gaseous AsFBr, name: bromofluoroarsenic
functional: binary-encounter-Bethe (BEB) theory on G0W0 levels//ωB97X-D3(BJ)
remark: not checked against measurements
incident electron energy at maximum ionization cross section: 70 eV

a bilayer of ZrSSe (Se-Zr-S from the bottom) on ZrSSe (S-Zr-Se from the bottom) in AbC AbC stacking, sites lettered from the bottom, anions in capitals
functional: rev-vdW-DF2 with spin-orbit coupling
remark: not checked against measurements
absolute Γ-point VBM position (referenced to the vacuum above): -5.850 eV
layer 1 character of the valence-band maximum (bottom layer = 1): 50 %
layer 2 character of the valence-band maximum (bottom layer = 1): 50 %
CBM energy at the M point referenced to the top-surface vacuum level: -5.383 eV
contribution of layer 1 from the bottom to the conduction band minimum: 50 %
contribution of layer 2 from the bottom to the conduction band minimum: 50 %

amorphous Ga-Zn-O with Ga:Zn = 5:1, Ga atom (bonded to 4 O; 2.46 Å from the defect) at interstitial H (charge -1; as a hydroxyl; nearest metals Ga at 2.5 Å, Ga at 2.8 Å, Ga at 2.8 Å, Ga at 2.8 Å and Zn at 3.2 Å)
functional: r²SCAN
remark: such values missed their lab check; a learned potential made the glass; metals trap two of the electrons
nuclear quadrupole coupling constant C_Q of ⁷¹Ga: -22.3 MHz
electric field gradient asymmetry parameter: 0.72

hydroxylated (001) surface of monoclinic HfO2 with 7.6 bridging OH groups per nm², C atom (in C7H12HfNO; bonded to H, 2 C and Hf; one of 5 alike) of the adsorbed product of the step O-Hf(C5H5)(NMe2)2* + H2O → O-Hf(C5H5)(NMe2)(OH)* + HNMe2 (earlier: HfCp(NMe2)3 binds at O-H and loses NMe2 as HNMe2), coverage 0.95 per nm²
functional: r²SCAN+rVV10
remark: the product may have lower forms
d(C–H): 1.08 Å
d(C–C): 1.41 Å
d(C–Hf): 2.58 Å
vertical offset Δz from the highest non-H atom of the pre-adsorption surface: 2.4 Å

product complex of the gas-phase ligand exchange BBr3 + Al(N(CH3)2)3 → BBr2N(CH3)2 + Al(N(CH3)2)2Br, singlet
functional: ωB97X-D3(BJ)
separation of the aluminum and bromine atoms between which the reaction forms a bond: 2.27 Å
MBO of the Al–Br bond that forms in the reaction: 1.13

heterogeneous reaction MoBr4(gas) + 3 SiH3CH3(gas) → MoSi2(solid) + SiBr4(gas) + 3 H2(gas) + 3 CH4(gas)
functional: CCSD(T) with measured sublimation enthalpies and rev-vdW-DF2's formation energy of the solid
ΔH_298K for the reaction: -5.68 eV

gas-phase ligand-exchange reaction MoH(O)2Br + AlH3 → MoH2(O)2 + AlH2Br
functional: CCSD(T)//ωB97X-D3(BJ)
remark: not checked against measurements; its basis overbinds saddles with such heavy atoms, so the barrier is probably too low
singlet TS enthalpy at 298 K with respect to the isolated reactants (step 2 of 2): -123.7 kJ/mol

Ga2O3 in R-3c, corundum-type structure, in shear on (0001) along [2-1-10], other stresses relaxed
functional: RPBE
true (Cauchy) shear stress when sheared by 14%: 5.97 GPa
true (Cauchy) shear stress when sheared by 14.4%: 5.45 GPa
true (Cauchy) shear stress when sheared by 14.9%: 0.51 GPa
true (Cauchy) shear stress when sheared by 15.8%: -0.70 GPa
true (Cauchy) shear stress when sheared by 17.5%: -1.63 GPa

Zn2SnO4 (P4122) with Hf on 6.25% of the Zn sites (1.5×10²¹ cm⁻³), periodic array of neutral dopants, site beside 6 O, at the undoped r2SCAN lattice, site symmetry 2, no spin-orbit coupling
functional: HSE06 on r²SCAN geometries
remark: this method missed its lab check; another form is close in energy, and other methods may prefer it
calculated shift in band-gap energy when the undoped host is given as many electrons, balanced by a uniform positive background charge: -0.282 eV
blue shift of the absorption edge of the undoped host at the same electron concentration in jellium: 1.789 eV
electron optical mass in the jellium-doped pure host at equal carrier density: 0.537 m0
bare free-carrier plasmon energy of the impurity-free host with the same number of added electrons in jellium: 2.82 eV

reaction 2 Co(CO)3(NO)(g) + SiHCl3(g) + 3 H2(g) → Co2Si(s) + 6 CO(g) + N2(g) + 3 HCl(g) + 2 H2O(g)
functional: ωB97M-V with measured sublimation enthalpies and rev-vdW-DF2's formation energy of the solid
remark: this method missed its lab check
ΔH_298K for the reaction: -4.94 eV

zircon-type HfSiO4, Ti incorporated on the Hf sublattice (Ti_Hf), charge -1, spin 1/2, about D2d symmetry, nucleus: O with 1 Si at 1.61 Å, 1 Ti at 2.12 Å and 1 Hf at 2.20 Å, 2.12 Å from the atom with the most spin, mean of 4 alike
functional: r²SCAN on HSE06 geometries
remark: in a test radical the isotropic part was over 25% off the all-electron value
isotropic hyperfine interaction with the oxygen-17 nucleus: 2.90 MHz
electron–nuclear dipolar coupling constant T for ¹⁷O (A∥ = A_iso + 2T): -1.66 MHz

tetragonal (P42/nmc) HfO2 with Ba on 3.12% of the cation sites and W on 3.12% of the cation sites, stress-free, one quasi-random Hf30BaWO64 cell
functional: r²SCAN+rVV10
remark: the tetragonal cell is distorted, and is tetragonal only on average
mean net Bader charge of Ba: 1.53 e
mean net Bader charge of Hf: 2.73 e
mean net Bader charge of W: 3.10 e
mean net Bader charge of O: -1.35 e

aqueous oxidation of the Si-H bond of SiH(CH3)2-H (a cluster model of hydrogen-rich SiC or SiCO) by HO2⁻, 3 further explicit waters, etchant at 1 mol/L, one-step oxidation
functional: DLPNO-CCSD(T)/CBS//B3LYP-D4 plus ωB97M-V/SMD solvation
remark: this method missed its lab check; the change with temperature is unreliable
log10 of the Eyring rate constant per bond (s⁻¹) at 80 °C and 1 M etchant: 0.3

gaseous GaCl2(NH3), name: amminedichlorogallium
functional: binary-encounter-Bethe (BEB) theory on Hartree-Fock orbitals with an ωB97M-V threshold
remark: this method missed its lab check
maximum total ionisation cross section by electron impact: 12.3 Å²

OH-terminated α-cristobalite SiO2(101) with 4.9 single Si-OH groups per nm², band of the Si-O stretch of OH bonded to Si (mixed with the bend of OH bonded to Si; motion of the slab's own bonds; the lower in wavenumber of 2 such; 2 modes per cell) at the reacting site before the step B-O-H* + HfCl4 → B-O-HfCl3* + HCl (earlier: BCl3 binds at O-H and loses Cl as HCl, then H2O replaces the grafted group's Cl with OH, releasing HCl (twice)), 1.6 nm² cell
functional: GGA-PBEsol
remark: not checked against measurements
infrared intensity I⊥ (per cell, field perpendicular to the surface plane): 110 km/mol

am-InGaZnO4, In atom (bonded to 6 O; 2.93 Å from the defect) at an O vacancy with one H 2.3 Å away (charge -1; as H on metal; the missing O was bonded to 1 In and 2 Ga; the metals nearest to the vacant site are Ga at 1.5 Å, Zn at 1.6 Å, Zn at 2.3 Å, Ga at 2.5 Å and Ga at 3.0 Å)
functional: r²SCAN
remark: not checked against measurements; a learned potential made the glass; metals trap two of the electrons, and in HSE06 such forms are almost never as stable as charge +1; without the cell's charged background, about 0.2 eV higher per unit of positive charge; with the core hole its sign may differ
initial-state In 1s binding energy relative to the average for indium in the defect-free film: 0.26 eV
initial-state contribution to the In 1s binding energy shift, referenced to the same atom with no defect present: 0.22 eV

amorphous SiO2 capacitor with TaN(001) electrodes and 4.0 excess O atoms per nm², N atom (bonded to 5 Ta at 2.03 to 2.17 Å; 3.2 Å from the defect's centre; 2.7 Å into the electrode from the electrode's outer plane) at interstitial O (3.3 Å into the electrode from the electrode's outer plane) in a stack
functional: r²SCAN ΔSCF
remark: atoms' shifts narrowly missed their lab check; one small model of the interface; includes a wider rearrangement of the stack
N 1s CEBE (zero at EF, scale calibrated to one measured line): 397.28 eV
N 1s CLS vs. the average BE in the defect-free electrode interior: -0.76 eV

diamond cubic Si in Fd-3m, Se–Ni defect pair (Se_Si–Ni_i), charge +1, spin 1/2, about Cs symmetry, nucleus: Si with 3 Si at 2.33 to 2.35 Å and 1 Se at 2.46 Å, 4.14 Å from the atom with the most spin
functional: PBEsol on HSE06 geometries
remark: probably depends on the cell's size; the isotropic part lacks core polarization
A_iso(²⁹Si): -13.7 MHz
axial component b of the ²⁹Si hyperfine tensor (A∥ = a + 2b): -9.25 MHz

Si2N2O on Si(001), Si atom (bonded to 3 N at 1.64 to 1.85 Å and 1 O at 1.66 Å; 0.0 Å from the defect's centre; 3.6 Å into the amorphous Si2N2O from the interface) at a Si dangling bond (backed by two N and one O) (charge +1; 3.6 Å into the amorphous Si2N2O from the interface) in a stack
functional: HSE06 ΔSCF
remark: atoms' shifts narrowly missed their lab check; one small model of the interface; the frozen core made Si's shifts 12% too large in test molecules; includes this model's interface dipole
Si 2p BE shift (zero at the mean line inside defect-free Si): 3.98 eV

subsurface interstitial P under the Mo(111) surface, 1.9 P atoms/nm², most stable site 2.15 to 4.3 Å deep
functional: RPBE on rescaled rev-vdW-DF2 geometries
remark: the same calculation in rev-vdW-DF2 missed its lab check on pure metals; run without spin, though it may be magnetic; metastable, as a structure with a displaced host atom lies over 1 eV lower
solution energy of phosphorus with respect to gaseous PH3 less 3/2 H2 (exothermic negative): 3.29 eV
energy relative to the adsorbed state P*: 5.42 eV

ordered Hf0.5Zr0.5O2 in Pc, La incorporated on the Zr sublattice (La_Zr), net spin 3 μB at charge +2 and 2 μB at charge +1
functional: HSE
remark: the same atoms are lower as another defect; the spin is unsure
mass-weighted atomic displacement between the relaxed +2 and +1 charge states: 3.15 amu^½ Å
peak atomic displacement for the +2/+1 charge-state pair: 0.26 Å

amorphous indium gallium zinc oxide with an atomic ratio of In:Ga:Zn = 1:3:6, 21 Ga atoms, defect-free, quenched sample 8
functional: r²SCAN with semicore states
remark: such values missed their lab check; a learned potential made the glass
⁷¹Ga C_Q magnitude averaged over all sites: 15.4 MHz
average absolute nuclear quadrupole coupling constant (C_Q) of ⁷¹Ga for the 20 sites with 4-fold oxygen coordination: 15.2 MHz

NiAl in Pm-3m, Be diffusion via vacancies, on Ni's site, paired with a vacancy of Ni
functional: PBEsol on r²SCAN geometries
remark: the same calculation in r2SCAN missed its lab check; an upper bound
diffusion activation energy at constant vacancy concentration: 2.41 eV

amorphous Ga-Zn-O with Ga:Zn = 1:5, H atom (neighbours Zn at 1.77 Å (which has 4 O), Zn at 1.78 Å (4 O); nearest O at 2.58 and 2.59 Å) at interstitial H (charge -1; as H on metal; nearest metals Zn at 1.8 Å, Zn at 1.8 Å, Zn at 2.6 Å, Zn at 2.8 Å and Zn at 2.8 Å)
functional: LAK on r²SCAN geometries
remark: such values missed their lab check, which had only other elements; a learned potential made the glass; usually not the lowest form at this charge
C_Q(²H): 0.053 MHz
electric field gradient asymmetry parameter: 0.10

diamond-cubic Ge, Si–H defect pair (Si_Ge–H_i), at the measured lattice, charge 0, spin 1/2, about C3v symmetry, nucleus: Ge with 4 Ge at 2.44 to 2.45 Å, 7.66 Å from the atom with the most spin, mean of 3 alike
functional: HSE
remark: this charge is never the stable one; probably depends on the cell's size; the isotropic part lacks core polarization
⁷³Ge Fermi contact hyperfine interaction: -7.39 MHz
b(⁷³Ge) (hyperfine tensor with A∥ = a + 2b): -0.18 MHz

cubic diamond (C), Si–C defect pair (Si_C–C_i), in its lowest form at each charge
functional: r²SCAN
(+1/0) charge transition level above the VBM: 0.42 eV
d(ET − EV)/dp, +1/0 level: 1 meV/GPa
pressure coefficient of the (+1/0) transition level relative to the conduction band, as depth below the CBM: 5 meV/GPa

sapphire (Al2O3), interstitial Ta atom (Ta_i), net spin 1 μB at charge +4 and 0 μB at charge +3
functional: r²SCAN
remark: the same atoms are lower as another defect; an unsure charge correction; such values missed their lab check
Franck–Condon relaxation energy in charge state +4 after a vertical transition from charge state +3: 1.36 eV
Franck–Condon relaxation energy in charge state +3 after a vertical transition from charge state +4: 2.41 eV

wurtzite GaN in P6_3mc, As–B defect pair (As_N–B_Ga), net spin 0 μB at charge +2 and 1 μB at charge +1
functional: HISS
remark: this method missed its lab check
(+2/+1) charge transition level above the VBM: 0.87 eV
(+2/+1) charge transition level below the CBM: 3.19 eV

antipolar orthorhombic (Pbca) ZrO2 doped with 6.25 cat.% In, charge-compensated by oxygen vacancies on 1.56% of the O sites, clamped to the polar phase's (001) plane at -2% biaxial strain, in its own lowest orientation, one quasi-random Zr30In2O63 cell
functional: r²SCAN+rVV10
remark: not checked against measurements
smallest pseudocubic lattice constant: 4.968 Å
second-longest pseudocubic lattice parameter: 5.164 Å
largest pseudocubic lattice parameter: 5.271 Å

CH3N(CH)CH* dissociation into CH3NCH* and CH* on the Al/Ru-terminated RuAl(110) surface
functional: r²SCAN+rVV10//rev-vdW-DF2
remark: the same calculation in rev-vdW-DF2 missed its lab check; the slab's lower magnetic state isn't used
reaction barrier measured from the adsorbed reactant: 0.52 eV

ionization equilibrium [Sn(C2HO4)(H2O)3]⁺ ⇌ H⁺ + [Sn(C2O4)(H2O)2] + H2O in aqueous media, ligand, in any protonation state: oxalate
functional: r²SCAN-D4/SMD//B3LYP-D4 with no outer waters and a literature proton hydration energy
remark: the same calculation in ωB97M-V/SMD missed its lab check; the method's mean absolute error on like measurements is 4.0 log units
pKa value at 25 °C: -5.0

AlN(10-10) with each topmost Al capped by one NH2 and each topmost N by one H, etch step *NH + HF(g) → F (held as an anion, near the surface but with no covalent bond to it) + *NH-H (HF splitting its H-F bond), 0.93 nm² cell
functional: rev-vdW-DF2//r²SCAN+rVV10
remark: not checked against measurements; other bonds change too
product energy minus the sum of the isolated reactant energies: -1.07 eV